First-principles data

Task: estimate the vdW-DF result for VC (P63/mmc) (started as NiAs type).
Answer: formation enthalpy -0.33 eV/atom
Experiment gives VC (B1, Fm-3m) a formation enthalpy of -105.1 kJ/mol (298 K).

Task: estimate the HSE06 hybrid DFT result for zinc indium gallium germanide (Zn$_{2}$In$_{2}$GaGe) (P$\bar{1}$) (P$\bar{1}$ ordered phase, 67% dissimilar pairs) (remark: doubtful: it includes the strain energy of another functional's geometry).
Answer: formation enthalpy 0.11 eV/atom

Task: estimate the HSE06 hybrid DFT result for barium gadolinium selenide (BaGd$_{2}$Se$_{3}$) (C2/m).
Answer: formation enthalpy -2.04 eV/atom

Task: estimate the GGA-PBEsol result for ordered Ge$_{0.6}$Sn$_{0.4}$Se (I4/mmm).
Answer: formation enthalpy -0.29 eV/atom

Task: estimate the r2SCAN meta-GGA result for As$_{2}$Sb$_{2}$Se$_{3}$Te$_{3}$ (Imm2).
Answer: formation enthalpy 0.09 eV/atom

Task: estimate the GGA-PBEsol result for YbZn2P2 (P-3m1).
Answer: formation enthalpy -0.74 eV/atom

Q: What does rev-vdW-DF2 give for zirconium molybdenum selenide (ZrMo$_{2}$Se$_{8}$) (P$\bar{3}$m1)?
A: The formation enthalpy is -0.23 eV/atom.

Task: estimate the SCAN result for Ba2SeH2 (I4/mmm) (remark: doubtful: it includes the strain energy of another functional's geometry).
Answer: formation enthalpy -1.27 eV/atom

Task: estimate the GGA-PBEsol result for full-Heusler MnPd$_{2}$Sn.
Answer: formation enthalpy -0.39 eV/atom

Q: What does GGA-PBEsol give for Hf$_{2}$Mo intermetallic (C2/m)?
A: The formation enthalpy is -0.05 eV/atom.

Q: What does revTPSS give for bismuth scandium oxide (BiScO$_{3}$) (Pcca) (remark: doubtful: it includes the strain energy of another functional's geometry)?
A: The formation enthalpy is -2.29 eV/atom.

Task: estimate the PET-OMat-S (machine-learned potential) result for AlSbSeZn (R3m).
Answer: formation enthalpy -0.41 eV/atom

Task: estimate the GGA-PBEsol result for Lu$_{3}$Rh$_{2}$Pt intermetallic (P4/mmm).
Answer: formation enthalpy -1.02 eV/atom

Q: What does r2SCAN meta-GGA give for Mn$_{4}$Ga intermetallic (I4/m) (remark: doubtful: it includes the strain energy of another functional's geometry)?
A: The formation enthalpy is 0.36 eV/atom.

Q: What does HSE06 hybrid DFT give for Ti4CuTe8 (F-43m)?
A: The formation enthalpy is -0.74 eV/atom.

Task: estimate the r2SCAN meta-GGA result for titanium telluride (Ti$_{7}$Te) (Fm$\bar{3}$m).
Answer: formation enthalpy -0.14 eV/atom

Task: estimate the GGA-PBEsol result for AsFSr (Cmcm).
Answer: formation enthalpy -2.34 eV/atom

Task: estimate the HSE06 hybrid DFT result for V$_{7}$Ni intermetallic (Im$\bar{3}$m).
Answer: formation enthalpy -0.03 eV/atom

Q: What does DFT-LDA give for TiCoCuIr intermetallic (F$\bar{4}$3m)?
A: The formation enthalpy is -0.17 eV/atom.

Q: What does r2SCAN+D3(BJ) give for HfS$_{12}$Se$_{4}$TaW$_{6}$ (Imm2) (remark: doubtful: it includes the strain energy of another functional's geometry)?
A: The formation enthalpy is -0.93 eV/atom.

Q: What does rev-vdW-DF2 give for HfNbSe$_{2}$Te$_{2}$ (P3m1) (remark: doubtful: it includes the strain energy of another functional's geometry)?
A: The formation enthalpy is -0.83 eV/atom.

Task: estimate the r2SCAN meta-GGA result for Y4PdNi2Zn (R-3m).
Answer: formation enthalpy -0.48 eV/atom

Task: estimate the HSE06 hybrid DFT result for calcium lanthanum cobalt arsenide (CaLaCo$_{4}$As$_{4}$) (P4/mmm).
Answer: formation enthalpy -0.66 eV/atom

Q: What does r2SCAN meta-GGA give for magnesium vanadium fluoride (MgVF$_{6}$) (R$\bar{3}$)?
A: The formation enthalpy is -3.41 eV/atom.

Q: What does GGA-PBEsol give for MgY$_{5}$Mn$_{3}$Ni$_{3}$ intermetallic (Imm2)?
A: The formation enthalpy is 0.09 eV/atom.

Task: estimate the optB88-vdW result for TiCu3 (Pm-3m).
Answer: formation enthalpy 0.12 eV/atom

Task: estimate the mBEEF result for BaAg$_{2}$ intermetallic (P6/mmm).
Answer: formation enthalpy -0.38 eV/atom

Task: estimate the HSE06 hybrid DFT result for magnesium cadmium tin selenide (MgCd$_{2}$SnSe$_{4}$) (Imm2) (remark: doubtful: it includes the strain energy of another functional's geometry).
Answer: formation enthalpy -0.44 eV/atom

Task: estimate the DFT-LDA result for tin telluride (Sn$_{3}$Te$_{4}$) (P2$_{1}$/c) (remark: doubtful: it includes the strain energy of another functional's geometry).
Answer: formation enthalpy -0.14 eV/atom

Q: What does r2SCAN+rVV10 give for Sb$_{2}$SiTe$_{4}$ (R3m) (R3m ordered phase, 10% dissimilar pairs)?
A: The formation enthalpy is 0.01 eV/atom.

Q: What does MACE-MPA-0 (machine-learned potential) give for InGaAsSb (Pmmn) (remark: doubtful)?
A: The formation enthalpy is -0.01 eV/atom.

Task: estimate the PET-OMat-S (machine-learned potential) result for BaCa3S4 (Cmmm).
Answer: formation enthalpy -2.08 eV/atom